Simulation summary

We ran r²SCAN on Al2YLaO6 [R32] (-2% [0001] uniaxial strain) and found that its mean ε_trans is 0.376 %.
We ran PBE on AlSc2N3 [I4/mmm] (+1% [110] uniaxial strain) and found that its mean ε_trans is -0.229 %.
We ran PBEsol on HfTi2N3 [P-3m1] (-1.5% uniaxial strain along [0001]) and found that its mean ε_trans is 0.444 %.
When Pt2ZrSe6 [P-3m1] (+2% [1-100] uniaxial strain) is calculated with PBE+D3(BJ), the mean ε_trans is -0.609 %.
When InGaSb2 [P3m1] (-1.5% uniaxial strain along [1-100]) is calculated with PBE, the mean ε_trans is 0.377 %.
We ran PBE on Sr2ZrRuO6 [I4/m] (-1% uniaxial strain along [001]) and found that its mean ε_trans is 0.273 %.
When NbZrHf2O8 [P-4m2] (-0.75% [110] uniaxial strain) is calculated with r²SCAN, the mean ε_trans is 0.186 %.
We ran r²SCAN on CsGa7 [R-3m] (+2% uniaxial strain along [0001]) and found that its mean ε_trans is -0.248 %.
We ran PBE on chalcopyrite CuInSe2 [I-42d] (+4.5% uniaxial strain along [110]) and found that its mean ε_trans is -1.401 %.
We ran r²SCAN on Sc2In3Al2N7 [R3m] (+1.5% uniaxial strain along [0001]) and found that its mean ε_trans is -0.254 %.
We ran PBE on VTi2CN2 [P-3m1] (+1.6% [0001] uniaxial strain) (remark: doubtful) and found that its mean ε_trans is -0.381 %.
We ran PBEsol on TaNbN2 [P321] (+1.5% uniaxial strain along [1-100]) and found that its mean ε_trans is -0.385 %.
When In8Te3Se3S2 [P3m1] (+2.4% uniaxial strain along [1-100]) is calculated with PBE+D3(BJ), the mean ε_trans is -0.629 %.
When Li2BaTa2O7 [I4/mmm] (-1.5% uniaxial strain along [110]) is calculated with r²SCAN, the mean ε_trans is 0.630 %.
We ran PBE+D3(BJ) on W3TaS6Te2 [P3m1] (-0.75% [1-100] uniaxial strain) and found that its mean ε_trans is 0.216 %.
We ran r²SCAN on hcp Y [P63/mmc] (+0.75% uniaxial strain along [11-20]) and found that its mean ε_trans is -0.188 %.